DFT results

Q: What does PBEsol give for the (10-10) surface of Pb3Se2Te (P-3m1) (11.4 Å film)?
A: The ionisation energy is 4.84 eV.

Q: What does PBEsol give for a (100) slab of TlAsSe3 (P21) (14.3 Å film)?
A: The ionisation energy is 4.71 eV.

Task: estimate the OFR2 result for a neutral vacancy on the iridium sublattice (V_Ir) (next to 12 Ir) in NbIr7 (Fm-3m) (32-atom cell, Ir-rich) (remark: doubtful: it includes the strain energy of another functional's geometry).
Answer: formation energy E_f 2.01 eV

Q: What does PET-OMat-S (machine-learned potential) give for NiPd5Fe2 (I4/mmm)?
A: The transverse wave speed cT in a polycrystalline solid is 2.625 km/s and the Debye temperature derived from elastic moduli is 360.8 K.

Q: What does r2SCAN-L give for a (101) slab of V4CrIr5 (P4/mmm) (10.7 Å film) (remark: doubtful: it includes the strain energy of another functional's geometry)?
A: The surface energy is 2.70 J/m^2.

Q: What does RS-DDH+SOC give for a neutral Ge-on-Te antisite (site 4 of 4) in Ge7SSe2Te4 (Cm) (42-atom cell) (remark: doubtful: the k-points may have missed a band edge, or a crossing of bands)?
A: The computed HOMO-LUMO gap is 0.138 eV.

Task: estimate the PBEsol result for the (101) surface of SrFe2P2 (I4/mmm) (3.6 Å film).
Answer: near-Fermi-level density of states (DOS, window half-width ≈ 0.2 eV) 0.845 states/eV per atom, spin polarization around the Fermi energy -68.39 % and maximum site-projected spin moment 1.763 μB

Task: estimate the r2SCAN result for a neutral vacancy on the oxygen sublattice (V_O) (2-fold site) in Ba3MnGe2O8 (P-3m1) (28-atom cell, from the pure elements).
Answer: formation energy E_f 3.67 eV

Task: estimate the r2SCAN+D3(BJ) result for a neutral vacancy on the gallium sublattice (V_Ga) (site 4 of 6) in InGa6Sb7 (Cm) (42-atom cell, from the pure elements) (remark: doubtful).
Answer: formation energy E_f 2.40 eV

Task: estimate the r2SCAN+rVV10 result for Zr3PtRhPdAlIn2 (Pm) (remark: doubtful: it includes the strain energy of another functional's geometry).
Answer: formation energy from the elements -0.88 eV atom⁻¹

Task: estimate the r2SCAN+D3(BJ) result for TaMo3ReS10 (Cm).
Answer: length of lattice vector a 12.45 Å, b-axis length 3.192 Å, c 14.22 Å, density 5.992 g/cm3, average nearest-neighbor distance 2.398 Å and lattice parameter β (conventional cell) 106.9 degrees

Task: estimate the PBEsol result for a (100) slab of VPd5 (Cmmm) (5.8 Å film).
Answer: near-Fermi-level density of states (DOS, window half-width ≈ 0.2 eV) 1.074 states/eV per atom and maximum site-projected spin moment 1.271 μB

Q: What does r2SCAN give for Bi substituting for Ti (6-fold site) in LiScTi2O6 (R3) (1 in 8)?
A: The computed HOMO-LUMO gap is 0.295 eV.

Q: What does r2SCAN-L give for YCo2Si2 (I4/mmm)?
A: The near-Fermi-level density of states (DOS, window half-width ≈ 0.2 eV) is 0.545 states/eV per atom.

Task: estimate the HSE12s result for a (11-20) slab of SrMgZn2Ge2 (P-3m1) (8.6 Å film).
Answer: computed lowest direct bandgap 0.500 eV

Q: What does MACE-MPA-0+D3(BJ) (machine-learned potential) give for a neutral Se vacancy in YSeF (Pnma) (24-atom cell, from the pure elements)?
A: The formation energy E_f is 4.35 eV.

Task: estimate the MACE-MPA-0 (machine-learned potential) result for Fe4Co6NiPd5 (P-1).
Answer: Debye temperature derived from elastic moduli 373.4 K

Task: estimate the r2SCAN result for a phosphorus substitutional on arsenic (P_As) (site 7 of 8) in ordered In0.25Al0.75BAs2 (Cm) (1 in 24).
Answer: near-Fermi-level density of states (DOS, window half-width ≈ 0.4 eV) 0.063 states/eV per atom

Q: What does PBEsol give for KAgSe (P4/nmm)?
A: The Hill-averaged shear modulus GH is 14.96 GPa, the Hill-averaged Young's modulus is 38.60 GPa, the elastic constant C11 is 59.37 GPa, the elastic constant C12 is 11.24 GPa, the elastic constant C13 is 22.14 GPa and the elastic constant C33 is 45.70 GPa.

Task: estimate the PBEsol result for Ba2In3Bi2 (C2/m).
Answer: volume 32.8 Å³/atom

Task: estimate the PET-OMat-S (machine-learned potential) result for FeCo2Pt (P4mm).
Answer: volume 12.5 Å³/atom

Q: What does vdW-DF3-opt1 give for neutral antisite silver on the indium sublattice (Ag_In) in AgInGa2 (P4/mmm) (32-atom cell, from the pure elements) (remark: doubtful: it includes the strain energy of another functional's geometry)?
A: The formation energy E_f is 0.15 eV.

Task: estimate the MS-PBEl result for a (100) slab of WPd3 (Pmmn) (9.0 Å film) (remark: doubtful: it includes the strain energy of another functional's geometry).
Answer: surface energy 2.00 J/m^2

Q: What does PBEsol+DMFT give for Mn2Cr3AlSe8 (R-3m)?
A: The largest long-lived d-shell local moment in the paramagnetic state is 4.753 μB and the largest unscreened (instantaneous) d-shell local moment is 4.781 μB.

Task: estimate the PBEsol+DMFT result for the (100) surface of RbCrI3 (C2/m) (20.4 Å film).
Answer: computed E_gap 0.95 eV

Q: What does HSEsol give for a gold substitutional on palladium (Au_Pd) (11-fold site) in Pd2Ge (P31m) (1 in 18)?
A: The near-Fermi-level density of states (DOS, window half-width ≈ 0.4 eV) is 0.145 states/eV per atom.

Q: What does optPBE-vdW give for N substituting for P (6-fold site) in WP2 (C2/m) (1 in 24) (remark: doubtful: it includes the strain energy of another functional's geometry)?
A: The substitutional energy is 1.50 eV.

Task: estimate the PBEsol result for Nb substituting for Mn in L12 MnPt3 (Pm-3m) (1 in 8) (remark: doubtful).
Answer: substitutional energy -1.77 eV

Q: What does PBEsol give for a (100) slab of FePtCu2 (I-4m2) (5.5 Å film)?
A: The surface energy is 2.15 J/m^2.

Task: estimate the r2SCAN result for MnRe5Cd2Ge4 (Cmmm) (remark: not the ground state; doubtful: the cell and its end members may not have kept one structure).
Answer: mixing enthalpy with respect to P6/mmm Mn3CdGe2 and P6/mmm Re3CdGe2 -26.02 meV per atom

Task: estimate the LDA result for a tin substitutional on indium (Sn_In) in Pd4In3 (R-3) (1 in 12) (remark: doubtful: it includes the strain energy of another functional's geometry).
Answer: substitutional energy 0.02 eV

Task: estimate the B3LYP result for a neutral vacancy on the sodium sublattice (V_Na) (site 2 of 2) in Na3Sr2CaSb2Bi (Amm2) (36-atom cell) (remark: doubtful).
Answer: total magnetization of the cell 0.000 μB and maximum site-projected spin moment 0.142 μB